First-principles data

Crystal & Symmetry & Case & Method & Volume [Å^3/atom] \\
\hline
tin tungsten oxide SnWO$_{5}$ & Pm & uniaxially strained by -1.2% along [100] & SevenNet-0 (machine-learned potential) & 14 \\